{"formula": "step Ti(CH3)Cl3(ad) + Si(ad) → Ti(CH3)Cl2(ad) + SiCl(ad) on the Si/Ti termination of Ti5Si3(0001)", "xc": "rev-vdW-DF2", "remark": "this method missed its lab check; the program warned about an electronic state; the barrier may be too low, as DFT didn't follow the whole path", "activation barrier from reactants adsorbed at infinite separation [eV]": 0.81}
{"formula": "NbSi2 (niobium disilicide)", "sg": "P6222", "case": "gallium diffusion by exchange with a vacancy, Si sublattice, paired with V_Si, rich limits at the elemental references or the onset of spontaneous vacancy formation, other compounds not considered", "xc": "RPBE on r2SCAN geometries", "remark": "the same calculation in r2SCAN missed its lab check; diffusion in real samples may be far faster", "activation energy of diffusion with equilibrium vacancies, Nb-rich [eV]": 2.19, "activation energy of diffusion with equilibrium vacancies, Si-rich [eV]": 2.98}
{"formula": "monoclinic zirconium oxide", "case": "Cl_O-Ga_Zr, charge -1, spin 1/2, on the O site with 3 Zr at a mean 2.09 Å, about C1 symmetry, nucleus: Zr with 7 O at 2.05 to 2.30 Å, 3.29 Å from the atom with the most spin", "xc": "PBEsol on HSE06 geometries", "remark": "hardly checked against measurements for such a metal; this charge is never the stable one; much of the isotropic part may be the PAW potential's error; the isotropic part is numerically unsure by about 3 MHz; the orbital term is left out, and may be large; the isotropic part lacks core polarization", "isotropic hyperfine parameter a for zirconium-91 [MHz]": 7.02}
{"formula": "interstitial O near the interface of SiO2 on Si(110)", "case": "0.3 Å into the amorphous SiO2 from interface 1, bonded to 2 Si at charge 0", "xc": "HISS", "remark": "one site in one model; shallow levels aren't counted; the defect moves or rebonds away from this site", "charge state stable for all Fermi levels in the Si band gap [e]": 0.00}
{"formula": "gaseous AlH(NMe2)2", "case": "name: bis(dimethylamido)hydridoaluminium", "xc": "binary-encounter-Bethe (BEB) theory on G0W0 levels//ωB97X-D3(BJ)", "remark": "this method missed its lab check", "total electron ionization (EI) cross-section maximum [Å²]": 20.7}
{"formula": "amorphous In-Zn oxide (In:Zn = 1:5)", "case": "Zn atom (bonded to 4 O at 1.92 to 2.00 Å) (the 2nd highest in coupling of 3 such), defect-free, quenched sample 6", "xc": "r2SCAN with semicore states", "remark": "such values missed their lab check; a learned potential made the glass", "⁶⁷Zn quadrupolar coupling constant C_Q [MHz]": -13.1}
{"formula": "W(C5H4tBu)2Cl2(s)", "case": "molecular crystal, space group P21, hypothetical packing copied from the Mo analogue", "xc": "rev-vdW-DF2", "remark": "this method missed its lab check on differences between like compounds; probably too high, as the crystal has no thermal expansion or disorder", "subl. entropy (298 K, 1 bar) [J/(mol K)]": 220}
{"formula": "N2H4* decomposition to 2 NH2* on the (10-15) surface of ruthenium already carrying 1.8 cyclopentadienyl (Cp) groups per square nanometer", "case": "simulation cell of 1.69 nm² in the surface plane", "xc": "harmonic transition-state theory on optB88-vdW//rev-vdW-DF2", "remark": "the same calculation in rev-vdW-DF2 missed its lab check on clean surfaces' barriers", "log10 of the rate constant of the forward reaction in s⁻¹ at 200 °C": 12.0, "log10 of the rate constant of the forward reaction in s⁻¹ at 300 °C": 12.2, "log10 of the rate constant of the forward reaction in s⁻¹ at 400 °C": 12.4, "log10 of the backward rate constant in site⁻¹ s⁻¹ at 300 °C and unit coverages": -10.0}
{"formula": "ZB gallium(III) arsenide", "case": "Sn_Ga-Vac_Ga, charge -1, spin 1/2, about C1 symmetry, nucleus: Sn with 4 As at 2.58 to 2.61 Å, part of the defect, 4.6 Å from the atom with the most spin", "xc": "hybrid DFT (HSE06)", "remark": "probably depends on the cell's size; sensitive to the k-mesh", "atomic spin population (Voronoi partitioning) [electrons]": 0.000}
{"formula": "Cu diffusion in bulk Al", "xc": "DFT-PBEsol", "remark": "the same calculation in r2SCAN missed its lab check", "energy of substitutional Cu relative to the lowest-energy Cu configuration there [eV]": 0.00, "relative energy of the substitutional Cu–vacancy pair on Al sites, referenced to the most stable Cu state there [eV]": 0.75}
{"formula": "cubic gallium(III) phosphide", "case": "Rh_Ga, net spin moment: 2 μB for charge 0, 3 μB for charge -1, metastable defect configuration for charge 0", "xc": "hybrid DFT (HSE06)", "remark": "such values missed their lab check", "free-to-bound emission linewidth at 0 K (electron capture in charge state 0) [eV]": 0.16, "emission linewidth at 0 K for hole capture by the -1 charge state [eV]": 0.15}
{"formula": "amorphous 1:2:1 indium-gallium-zinc oxide", "case": "Ga atom (bonded to 4 O; 3.28 Å from the defect) at an O vacancy holding one H (charge +1; as H on metal; the missing O was bonded to 1 In and 2 Ga; nearest metals Ga at 1.7 Å, In at 2.7 Å, Ga at 2.9 Å, Ga at 3.0 Å and Zn at 3.1 Å)", "xc": "HSE06 on r2SCAN geometries", "remark": "such values missed their lab check; a learned potential made the glass", "⁷¹Ga quadrupolar coupling constant C_Q [MHz]": 18.2}
{"formula": "(101) face of alpha-cristobalite SiO2 carrying 4.9 hydroxyls per square nanometre as single silanols", "case": "C atom (in a molecule with no bond to the surface; bonded to O and Co; one of 6 alike) of intact adsorbed dicobalt hexacarbonyl tert-butylacetylene, coverage = 0.61/nm2", "xc": "r2SCAN on r2SCAN+rVV10 geometries", "remark": "less sure, as electrons probably drifted into a level that the hole pulls down", "QTAIM charge of C in the presence of the core hole, including the hole's charge [e]": 0.47, "change in adsorbate Bader electron population from the ground state to the core-hole state (overestimates electron transfer)": 0.04}
{"formula": "Rh (metallic rhodium)", "sg": "Fm-3m", "case": "Al_Rh + H_i defect complex, supercell with 108 lattice sites", "xc": "DFT (r2SCAN)", "remark": "not checked against measurements", "E_bind for the most energetically favourable geometry found (positive if bound) [eV]": 0.051}
{"formula": "clean Pd(111) surface", "case": "C atom (in CH3In; bonded to 3 H and In) of reacted InMe3 (split into CH3In (on Pd) and 2 × CH3 (on Pd)), coverage = 0.95/nm2", "xc": "r2SCAN ΔSCF on r2SCAN+rVV10 geometries", "remark": "its lab check passed, but had no case like this; other products may be lower; a charge-transfer final state, so the main line may lie higher", "binding energy of the C 1s photoemission line (zero at the Fermi level, calibrated using one measured line) [eV]": 283.57}
{"formula": "an O vacancy with 2 N in place of 2 O beside it near the interface of HfO2 on Si(001)", "case": "0.3 Å into the amorphous HfO2 from interface 1, the upper (001) face of Si against HfO2", "xc": "TASK", "remark": "one site in one model; shallow levels aren't counted; the defect moves or rebonds away from this site; includes a wider rearrangement of the stack", "charge state stable for all Fermi levels in the Si band gap [e]": 0.00}